According to r2SCAN+D3(BJ), Zr2VSe2S4 (C2/m) has a net moment of 0.11 μB/atom.

At the PBEsol+DMFT level, MoBaPO6 (P312) (remark: not the ground state) shows a largest lasting moment of a d shell in the paramagnet of 0.903 μB and a largest instantaneous moment of a d shell of 1.650 μB.

At the DFT (LDA) level, gold(I) cyanide (AuCN) (R3m) (remark: doubtful: it relaxed to a cell whose proportions differ from the given one's by over 8%) shows a volume of 15.9 Å³/atom.

At the DFT (PBEsol) level, ordered BeZnS0.5Te1.5 (Pmm2) shows an energy of formation of -0.45 eV/atom.

According to hybrid DFT (HSE06), AuRb3Cl2 (Immm) has a theoretical band gap of 3.76 eV.

According to WC, magnesite (MgCO3) (R-3c) (-1.5% biaxial strain in the (0001) plane) has a mean electron mass of 1.20 m_e.

According to PET-OMat-S (machine-learned potential), silver gallium selenide (AgGaSe2) (P3m1) has an energy of formation of -0.34 eV/atom. In the lab, AgGaSe2 (I-42d) shows a formation enthalpy of -239.4 kJ/mol (298 K, EMF).

At the PET-MAD-S 1.6 (machine-learned potential) level, Sn3CdRh2 (Fmmm) shows an energy of formation of -0.19 eV/atom.

At the DFT (r2SCAN) level, TiRhP (F-43m) shows a density of 6.422 g/cm³, a mean distance to the nearest neighbour of 2.480 Å, a lattice constant a of 5.728 Å and a mean distance from the P site to its 4 nearest neighbours of 2.480 Å.

According to PET-OMat-S (machine-learned potential), Ir5CuAl4 (P4/mmm) (remark: without LO-TO splitting) has a top optical phonon of 424 cm-1.

According to SevenNet-l3i5+D3(BJ) (machine-learned potential), strontium pyrotantalate (Sr2Ta2O7) (Cmcm) (strained +1.12% in shear between [100] and [001]) has an energy relative to the unstrained cell of 0.507 meV/atom and a shear stress of 1.024 GPa.

According to PET-OMAD-S (machine-learned potential), SrAs2SeS3 (P1) has a shear modulus (Hill average) of 6.32 GPa, a Young's modulus (Hill average) of 16.55 GPa, a highest zone-centre vibration of the computed cell of 394.0 cm⁻¹, an energy of mixing from SrAs2S4 and SrAs2Se4 in the P1 structure of 0.266 meV/atom, a Poisson's ratio (Hill average) of 0.309 and a longitudinal speed of sound in a polycrystal of 2.485 km/s.